Simulation summary

When the reaction HfCp2Me2 → Hf(C5H5)Me2* + C5H5* (HfCp2Me2 = bis(cyclopentadienyl)dimethylhafnium) at a full inhibitor layer of bis(dimethylamino)dimethylsilane (bound by SiMe2(NMe2)2 → SiC6H17N2* + ½ H2; 1.9 per nm²), less one molecule per cell, on clean Ru(0001) (surface cell area 1.57 nm²) is calculated with optB88-vdW//r²SCAN+rVV10 (remark: not checked against measurements; an unconfirmed saddle), the apparent barrier (transition state vs. separated reactants) is -0.17 eV and the activation barrier from the adsorbed state is 1.05 eV.